{"formula": "InGaZnO4 quenched into the amorphous state at 3 K ps⁻¹", "case": "O atom (bonded to 1 In and 3 Ga; 3.68 Å from the defect) at an O vacancy holding two H (charge +2; as one H on metal and a hydroxyl; the missing O was bonded to 3 In and 1 Zn; nearest metals In at 2.1 Å, In at 2.1 Å, In at 2.6 Å, Zn at 2.7 Å and Ga at 3.2 Å)", "xc": "HSE06 on r2SCAN geometries", "remark": "such values missed their lab check; a learned potential made the glass", "quadrupole coupling C_Q of ¹⁷O [MHz]": -2.86}
{"formula": "a-InZnO (In:Zn = 5:1)", "case": "O atom (bonded to 3 In at 1.99 to 2.11 Å), defect-free quenched configuration #1", "xc": "HSE06 on r2SCAN geometries", "remark": "such values missed their lab check; a learned potential made the glass", "quadrupole coupling C_Q of ¹⁷O [MHz]": 5.02}
{"formula": "amorphous 2:1:1 indium-gallium-zinc oxide", "case": "O atom (bonded to 1 In, 2 Ga and 1 Zn; to 2 In and 2 Ga without the defect; 3.55 Å from the defect) at interstitial H (charge -1; as a hydroxyl; nearest metals Ga at 2.4 Å, Ga at 2.7 Å, In at 2.7 Å, Ga at 2.8 Å and Ga at 3.1 Å)", "xc": "r2SCAN meta-GGA", "remark": "such values missed their lab check; a learned potential made the glass; the structure isn't a minimum in HSE06; it may ionize in a larger cell; metals trap two of the electrons, and in HSE06 such forms are almost never as stable as charge +1; the sign means little, as η is near 1", "quadrupole coupling C_Q of ¹⁷O [MHz]": 3.70, "field-gradient asymmetry η": 0.97}
{"formula": "a-GaZnO (Ga:Zn = 2:1)", "case": "O atom (bonded to 2 Ga and 1 Zn at 1.79 to 2.17 Å), defect-free quenched configuration #2", "xc": "r2SCAN with semicore states", "remark": "such values missed their lab check; a learned potential made the glass", "quadrupole coupling C_Q of ¹⁷O [MHz]": 4.29}
{"formula": "amorphous In-Ga-Zn oxide (In:Ga:Zn = 10:1:1)", "case": "O atom (bonded to 3 In and 1 Zn; 3.35 Å from the defect) at an O vacancy holding one H (charge +1; as H on metal; the missing O was bonded to 3 In and 1 Zn; nearest metals In at 2.1 Å, In at 2.2 Å, Zn at 2.4 Å, In at 2.8 Å and In at 3.4 Å)", "xc": "HSE06 on r2SCAN geometries", "remark": "such values missed their lab check; a learned potential made the glass", "quadrupole coupling C_Q of ¹⁷O [MHz]": 2.54}
{"formula": "amorphous In-Ga-Zn oxide (In:Ga:Zn = 5:1:6)", "case": "O atom (bonded to 2 In and 2 Zn; 3.46 Å from the defect) at an O vacancy (charge 0; the missing O was bonded to 2 In and 2 Zn; nearest metals Zn at 1.7 Å, In at 1.8 Å, In at 2.0 Å, Zn at 2.4 Å and Zn at 3.1 Å)", "xc": "HSE06 on r2SCAN geometries", "remark": "such values missed their lab check; a learned potential made the glass", "quadrupole coupling C_Q of ¹⁷O [MHz]": 3.01}
{"formula": "a-GaZnO (Ga:Zn = 1:2)", "case": "O atom (bonded to 1 Ga and 3 Zn; 3.56 Å from the defect) at interstitial H (charge +1; as a hydroxyl; nearest metals Zn at 2.5 Å, Zn at 2.7 Å, Zn at 2.8 Å, Ga at 2.8 Å and Ga at 3.1 Å)", "xc": "LAK on r2SCAN geometries", "remark": "such values missed their lab check; a learned potential made the glass; includes a lasting rearrangement of the glass", "quadrupole coupling C_Q of ¹⁷O [MHz]": 1.88}
{"formula": "amorphous In-Ga oxide (In:Ga = 3:1)", "case": "O atom (bonded to 2 In and 2 Ga; to 2 In and 1 Ga without the defect; 2.51 Å from the defect) at an O vacancy holding two H (charge 0; as two H on metals; the missing O was bonded to 1 In and 2 Ga; nearest metals Ga at 1.9 Å, Ga at 2.0 Å, In at 2.3 Å, In at 3.2 Å and Ga at 3.2 Å)", "xc": "HSE06 on r2SCAN geometries", "remark": "such values missed their lab check; a learned potential made the glass", "quadrupole coupling C_Q of ¹⁷O [MHz]": 3.00}
{"formula": "a-InZnO (In:Zn = 1:3)", "case": "O atom (bonded to 1 In and 3 Zn; 3.31 Å from the defect) at an O vacancy (charge 0; the missing O was bonded to 4 Zn; nearest metals Zn at 1.5 Å, Zn at 1.9 Å, Zn at 2.2 Å, Zn at 2.3 Å and Zn at 3.3 Å)", "xc": "HSE06 on r2SCAN geometries", "remark": "such values missed their lab check; a learned potential made the glass; includes a lasting rearrangement of the glass", "quadrupole coupling C_Q of ¹⁷O [MHz]": 2.82}
{"formula": "amorphous In-Ga-Zn oxide (In:Ga:Zn = 3:1:2)", "case": "O atom (bonded to 2 In and 1 Zn; 2.78 Å from the defect) at interstitial H (charge -1; as H on metal; nearest metals Zn at 1.8 Å, In at 1.9 Å, Zn at 2.5 Å, In at 2.7 Å and Ga at 3.3 Å)", "xc": "r2SCAN meta-GGA", "remark": "such values missed their lab check; a learned potential made the glass; usually not the lowest form at this charge; includes a lasting rearrangement of the glass", "quadrupole coupling C_Q of ¹⁷O [MHz]": 4.31, "field-gradient asymmetry η": 0.33}
{"formula": "amorphous 2:3:1 indium-gallium-zinc oxide", "case": "O atom (bonded to 1 In and 2 Ga at 1.84 to 2.16 Å), defect-free quenched configuration #2", "xc": "HSE06 on r2SCAN geometries", "remark": "such values missed their lab check; a learned potential made the glass", "quadrupole coupling C_Q of ¹⁷O [MHz]": 6.53}
{"formula": "Ga2O3 with an amorphous structure", "case": "O atom (bonded to 3 Ga; 2.30 Å from the defect) at interstitial H (charge -1; as a hydroxyl; nearest metals Ga at 2.4 Å, Ga at 2.4 Å, Ga at 2.8 Å, Ga at 3.2 Å and Ga at 3.4 Å)", "xc": "HSE06 on r2SCAN geometries", "remark": "such values missed their lab check; a learned potential made the glass; metals trap two of the electrons, and in HSE06 such forms are almost never as stable as charge +1; includes a lasting rearrangement of the glass", "quadrupole coupling C_Q of ¹⁷O [MHz]": 5.52}
{"formula": "a-InGaO (In:Ga = 1:5)", "case": "O atom (bonded to 3 Ga; 3.47 Å from the defect) at interstitial H (charge -1; as H on metal; nearest metals Ga at 1.6 Å, Ga at 2.6 Å, Ga at 3.1 Å, Ga at 3.2 Å and Ga at 3.3 Å)", "xc": "LAK on r2SCAN geometries", "remark": "such values missed their lab check; a learned potential made the glass; usually not the lowest form at this charge", "quadrupole coupling C_Q of ¹⁷O [MHz]": -4.15}
{"formula": "a-InZnO (In:Zn = 1:5)", "case": "O atom (bonded to 3 In and 1 Zn; 2.73 Å from the defect) at an O vacancy (charge 0; the missing O was bonded to 3 In and 2 Zn; nearest metals In at 1.5 Å, Zn at 2.2 Å, Zn at 2.3 Å, In at 2.6 Å and In at 2.6 Å)", "xc": "HSE06 on r2SCAN geometries", "remark": "such values missed their lab check; a learned potential made the glass", "quadrupole coupling C_Q of ¹⁷O [MHz]": 3.99}
{"formula": "a-InGaO (In:Ga = 1:1)", "case": "O atom (bonded to 4 In; 3.99 Å from the defect) at interstitial H (charge -1; as H on metal; nearest metals In at 1.9 Å, In at 2.3 Å, In at 2.7 Å, In at 3.2 Å and Ga at 3.4 Å)", "xc": "r2SCAN meta-GGA", "remark": "such values missed their lab check; a learned potential made the glass; usually not the lowest form at this charge", "quadrupole coupling C_Q of ¹⁷O [MHz]": -2.30, "field-gradient asymmetry η": 0.59}
{"formula": "amorphous 1:2:1 indium-gallium-zinc oxide", "case": "O atom (bonded to 2 In and 2 Ga; 2.84 Å from the defect) at interstitial H (charge -1; as H on metal; nearest metals Zn at 1.6 Å, In at 2.2 Å, Ga at 2.2 Å, Ga at 3.3 Å and Zn at 3.6 Å)", "xc": "LAK on r2SCAN geometries", "remark": "such values missed their lab check; a learned potential made the glass; usually not the lowest form at this charge; includes a lasting rearrangement of the glass", "quadrupole coupling C_Q of ¹⁷O [MHz]": 3.99}
{"formula": "amorphous In-Ga-Zn oxide (In:Ga:Zn = 4:1:1)", "case": "O atom (bonded to 3 In and 1 Zn; 2.62 Å from the defect) at an O vacancy holding one H (charge +1; as H on metal; the missing O was bonded to 3 In and 1 Ga; nearest metals In at 2.1 Å, Ga at 2.2 Å, In at 2.3 Å, In at 2.7 Å and Zn at 3.0 Å)", "xc": "HSE06 on r2SCAN geometries", "remark": "such values missed their lab check; a learned potential made the glass", "quadrupole coupling C_Q of ¹⁷O [MHz]": 3.28}
{"formula": "amorphous 3:2:1 indium-gallium-zinc oxide", "case": "O atom (bonded to 2 In and 1 Ga at 1.81 to 2.28 Å), defect-free quenched configuration #2", "xc": "HSE06 on r2SCAN geometries", "remark": "such values missed their lab check; a learned potential made the glass", "quadrupole coupling C_Q of ¹⁷O [MHz]": 5.29}
{"formula": "amorphous 2:1:2 indium-gallium-zinc oxide", "case": "O atom (bonded to 2 In, 1 Ga and 1 Zn; 2.62 Å from the defect) at interstitial H (charge -1; as H on metal; nearest metals Zn at 1.6 Å, Ga at 1.8 Å, In at 3.0 Å, Zn at 3.5 Å and In at 3.5 Å)", "xc": "r2SCAN meta-GGA", "remark": "such values missed their lab check; a learned potential made the glass; usually not the lowest form at this charge; includes a lasting rearrangement of the glass", "quadrupole coupling C_Q of ¹⁷O [MHz]": 2.31, "field-gradient asymmetry η": 0.21}
{"formula": "a-InZnO (In:Zn = 1:2)", "case": "O atom (bonded to 2 In and 2 Zn at 1.92 to 2.59 Å), defect-free quenched configuration #2", "xc": "r2SCAN meta-GGA", "remark": "such values missed their lab check; a learned potential made the glass", "quadrupole coupling C_Q of ¹⁷O [MHz]": 2.02, "field-gradient asymmetry η": 0.07}
{"formula": "amorphous In-Ga-Zn oxide (In:Ga:Zn = 1:1:4)", "case": "O atom (bonded to 1 In, 1 Ga and 2 Zn; 3.22 Å from the defect) at an O vacancy (charge 0; the missing O was bonded to 1 Ga and 2 Zn; nearest metals Ga at 1.5 Å, Zn at 1.7 Å, Zn at 1.7 Å, Zn at 3.4 Å and Zn at 3.4 Å)", "xc": "LAK on r2SCAN geometries", "remark": "such values missed their lab check; a learned potential made the glass", "quadrupole coupling C_Q of ¹⁷O [MHz]": -2.27}
{"formula": "a-GaZnO (Ga:Zn = 5:1)", "case": "O atom (bonded to 3 Ga and 1 Zn; 2.57 Å from the defect) at an O vacancy (charge 0; the missing O was bonded to 3 Ga; nearest metals Ga at 1.4 Å, Ga at 1.5 Å, Ga at 2.1 Å, Ga at 3.2 Å and Ga at 3.3 Å)", "xc": "r2SCAN meta-GGA", "remark": "such values missed their lab check; a learned potential made the glass", "quadrupole coupling C_Q of ¹⁷O [MHz]": 1.36, "field-gradient asymmetry η": 0.83}
{"formula": "amorphous In-Ga-Zn oxide (In:Ga:Zn = 2:2:1)", "case": "O atom (bonded to 2 Ga and 1 Zn; 3.13 Å from the defect) at interstitial H (charge +1; as a hydroxyl; nearest metals Ga at 2.4 Å, In at 2.5 Å, Zn at 2.8 Å, Ga at 2.9 Å and In at 3.4 Å)", "xc": "HSE06 on r2SCAN geometries", "remark": "such values missed their lab check; a learned potential made the glass", "quadrupole coupling C_Q of ¹⁷O [MHz]": 5.62}
{"formula": "amorphous 4:2:3 indium-gallium-zinc oxide", "case": "O atom (bonded to 1 In and 3 Zn; 3.72 Å from the defect) at interstitial H (charge -1; as H on metal; nearest metals In at 1.8 Å, Zn at 2.3 Å, In at 2.8 Å, Zn at 3.0 Å and Zn at 3.1 Å)", "xc": "LAK on r2SCAN geometries", "remark": "such values missed their lab check; a learned potential made the glass; usually not the lowest form at this charge", "quadrupole coupling C_Q of ¹⁷O [MHz]": -3.40}
{"formula": "a-GaZnO (Ga:Zn = 1:5)", "case": "O atom (bonded to 4 Zn; 2.76 Å from the defect) at interstitial H (charge -1; as a hydroxyl; nearest metals Zn at 2.5 Å, Zn at 2.5 Å, Zn at 2.6 Å, Zn at 2.6 Å and Zn at 3.1 Å)", "xc": "r2SCAN meta-GGA", "remark": "such values missed their lab check; a learned potential made the glass; metals trap two of the electrons, and in HSE06 such forms are almost never as stable as charge +1; includes a lasting rearrangement of the glass", "quadrupole coupling C_Q of ¹⁷O [MHz]": 3.49, "field-gradient asymmetry η": 0.39}
{"formula": "amorphous 3:1:1 indium-gallium-zinc oxide", "case": "O atom (bonded to 4 In; 3.42 Å from the defect) at an O vacancy (charge +2; the missing O was bonded to 4 In; nearest metals In at 2.3 Å, In at 2.4 Å, In at 2.5 Å, In at 2.6 Å and In at 3.6 Å)", "xc": "r2SCAN meta-GGA", "remark": "such values missed their lab check; a learned potential made the glass", "quadrupole coupling C_Q of ¹⁷O [MHz]": 2.87, "field-gradient asymmetry η": 0.31}
{"formula": "amorphous In-Ga-Zn oxide (In:Ga:Zn = 5:1:3)", "case": "O atom (bonded to 4 In at 2.14 to 2.27 Å), defect-free, quenched sample 3", "xc": "HSE06 on r2SCAN geometries", "remark": "such values missed their lab check; a learned potential made the glass", "quadrupole coupling C_Q of ¹⁷O [MHz]": 0.53}